First-principles data

TiReS3Se in P3m1; rVV10; min. optical phonon freq. at Γ (imag. as negative): 29.53 1/cm
RbLiZnF6 in P312, +1.5% uniaxial strain along [0001], other dimensions held; PBEsol; strain energy: 0.450 meV/atom; applied uniaxial stress (σ > 0 for tension): 0.560 GPa